the reaction C2H6* → 2 CH3* on Mo(111) | rev-vdW-DF2 | C–C distance at the transition state (breaking bond): 2.17 Å | absolute value of the transition-state imaginary frequency, frozen slab: 488 cm⁻¹ | total net Bader charge of the adsorbed species in the TS geometry: -0.48 e | ZPE correction to the forward barrier: -0.23 eV
clean TiN (100) facet, reaction [C4H9S]* + Ru(EtCp)2 → EtCp* + [C4H9S]Ru(EtCp) (Ru(EtCp)2 = bis(ethylcyclopentadienyl)ruthenium) at a full inhibitor layer of butanethiol (bound by BuSH → C4H9S* + ½ H2; 5.6 per nm²), 1.78 nm² surface unit cell, gas-phase pressure of 10 Pa | transition-state theory on rev-vdW-DF2//r2SCAN+rVV10 (remark: not checked against measurements; from a constrained structure, not a true saddle; its electronic state is in doubt; the reference layer relaxed to a lower form; with estimated vibrations) | log10 k_fwd (k_fwd in s⁻¹, adsorbed reactant) at 250 °C: -62.3
reaction Ir(hfac)* + O* → Ir(CF3C(O)CC(CF3)O)* + OH* on Ir(211), hfac: hexafluoroacetylacetonate | harmonic transition-state theory on rev-vdW-DF2 (remark: this method missed its lab check on barriers) | lg(kf/s⁻¹) at 200 °C, site-normalised, unit coverages: 0.3 | lg(kf/s⁻¹) at 300 °C, site-normalised, unit coverages: 2.6 | lg(kf/s⁻¹) at 400 °C, site-normalised, unit coverages: 4.2 | lg(k_rev/s⁻¹) at 300 °C, site-normalised, unit coverages: 2.6
a-TiO₂ (4.1 OH/nm²), MoO2Cl2 adsorbed on a full inhibitor layer of butanethiol (bound by BuSH + OH* → C4H9S* + H2O; 2.7 per nm²), lateral cell area: 1.46 nm² | transition-state theory on HSE06-D3(BJ)//r2SCAN+rVV10 (remark: not checked against measurements; one patch of a glass that a learned potential made; with estimated vibrations) | Arrhenius parameter Ea of molecular desorption at 400 °C: 1.46 eV | log10 k_des (k_des in s⁻¹) for desorption of the intact molecule at 250 °C: 3.8 | log10 k_des (k_des in s⁻¹) for desorption of the intact molecule at 400 °C: 6.9 | log10 k_des (k_des in s⁻¹) for desorption of the intact molecule at 550 °C: 8.9
clean W(110) surface, reaction HfCp(NMe2)3 → C11H22HfN3* + H* (by C-H scission; HfCp(NMe2)3 = (cyclopentadienyl)tris(dimethylamido)hafnium) at a full inhibitor layer of ethanol (bound by EtOH → C2H5O* + ½ H2; 6.7 per nm²), lateral cell area: 1.48 nm² | optB88-vdW//r2SCAN+rVV10 (remark: not checked against measurements; an unconfirmed saddle) | apparent activation energy relative to the separated reactants: 1.57 eV | activation energy from the adsorbed state: 2.54 eV | ΔETS = ETS(with inhibitor) − ETS(without inhibitor), best site on each surface: 4.09 eV
H loss from CH₂NH* to give CH₂N* and H* on the N-terminated (101̄1) facet of epsilon-TaN | optB88-vdW//rev-vdW-DF2 (remark: the same calculation in rev-vdW-DF2 missed its lab check) | activation energy (Ea) relative to the adsorbed reactant state: 1.55 eV | transition-state energy relative to the gas-phase reactant: -1.77 eV
NbC (space group Fm3̄m, cubic), interstitial Ru atom (Ruᵢ) | RPBE on r2SCAN geometries (remark: not checked against measurements; the ideal crystal is unstable in this method) | dissolution energy of Ru, referenced to bulk Ru: 7.51 eV
zinc-blende SiGe, interstitial Cu atom (Cuᵢ), an ordered alloy, charge 0, spin 1/2, about Td symmetry, nucleus: Ge with 4 Si at 2.40 to 2.43 Å and 1 Cu at 2.80 Å, 2.8 Å from the atom with the most spin, mean of 6 alike | DFT-HSE06 (remark: probably depends on the cell's size; the isotropic part lacks core polarization) | isotropic ⁷³Ge hyperfine constant: -12.3 MHz | ⁷³Ge dipolar hyperfine constant T (A∥ = a_iso + 2T): -0.10 MHz
aqueous conversion of [Bi(C2H3N3)(OH)(H2O)4]²⁺ (pentagonal pyramidal, singlet, ligand bound by 1 ring N, protonated at ring N) to [Bi(C2H3N3)(OH)(H2O)3]²⁺ (square pyramidal, singlet, ligand bound by 1 ring N, protonated at ring N), balanced by liquid water; ligand, in any protonation state: 1,2,4-triazole | LC-ωPBE-D3(BJ)/SMD//B3LYP-D4 with no outer waters (remark: not checked against measurements) | standard free energy change ΔG° at 25 °C: -7.6 kJ mol⁻¹
GaP, interstitial C atom (Cᵢ), most stable configuration on the diffusion path | DFT-PBEsol (remark: not checked against measurements) | minimum principal component of the elastic dipole tensor for q = 0 (positive = expansive): -4.5 eV | median of the three elastic dipole tensor eigenvalues for the defect with charge 0 (positive when the crystal tends to expand): 4.7 eV | largest eigenvalue of the defect force-dipole tensor at charge 0 (positive when the defect expands the lattice): 14.2 eV
gas-phase reaction AsH2(nPr) → AsH3 + propene | PBE0-D3(BJ) | modulus of the imaginary harmonic frequency of the transition structure: 1082 cm⁻¹ | transition-state C-H bond length (bond being broken): 1.348 Å | transition-state As-C bond length (bond being broken): 2.667 Å | d(As-H) of the forming bond in the transition state: 1.795 Å
a-InGaZnO₄ with 6.9 OH/nm², reaction O-H* + O-Zr(C5H5)(NMe2)2* → (O)2Zr(C5H5)(NMe2)* + HNMe2 (later ligand exchange; following O-H* + ZrCp(NMe2)3 → O-Zr(C5H5)(NMe2)2* + HNMe2; the grafted Zr is bonded to two O of the surface), 1.16 nm² slab cell | RPBE//r2SCAN+rVV10 (remark: not checked against measurements; may be largely strain; one patch of a glass that a learned potential made) | ΔE to the non-interacting products (reaction energy): 0.61 eV | pre-desorption reaction energy (to adsorbed products): 0.76 eV | desorption energy of the gas-phase product: -0.15 eV
CH₃CCH(a) → CH₃C(a) + CH(a) at the Si-terminated Mo₃Si(110) surface | harmonic transition-state theory on rev-vdW-DF2 (remark: this method missed its lab check on barriers) | decadic logarithm of the forward rate coefficient in s⁻¹ at 200 °C: 2.8 | decadic logarithm of the forward rate coefficient in s⁻¹ at 300 °C: 4.6 | decadic logarithm of the forward rate coefficient in s⁻¹ at 400 °C: 6.0 | lg(k_rev/s⁻¹) at 300 °C, site-normalised, unit coverages: 7.7 | log10 of the reactive sticking coefficient at 300 °C: 0.0
GaN(10-10), with one F on each top Ga and one H on each top N, band of the N-H stretch of hydrogen-bonded NH bonded to three Ga (6 modes per cell), lateral cell size 1.0 nm² | rev-vdW-DF2 (remark: not checked against measurements) | per-cell infrared absorption intensity for light polarized normal to the surface: 110 km/mol
hexagonal La2O3 (space group P-3m1), N on O's site next to N on O's site, in its lowest form at each charge | DFT-HSE06 (remark: the pair may not be bound; not checked against measurements) | lowest principal value of the force dipole tensor at defect charge q = -2, Fermi level at the top of the valence band (positive when it dilates the crystal): 3.4 eV | intermediate principal value of the elastic dipole tensor (positive = expansive) for charge state -2, Fermi level at the VBM: 10.0 eV | largest principal elastic dipole component, q = -2, Fermi level referenced to and set at the VBM (positive sign for lattice dilation): 10.4 eV
a-Al₂O₃ (7.2 OH/nm²), Mo(CO)6 adsorbed on a full inhibitor layer of methanethiol (bound by MeSH + OH* → CH3S* + H2O; 4.5 per nm²), lateral cell area: 1.11 nm² | optB88-vdW//r2SCAN+rVV10 (remark: not checked against measurements; includes a rearrangement of the surface; one patch of a glass that a learned potential made; the slab has a lower form) | molecular ΔE_ads (negative for binding): -0.82 eV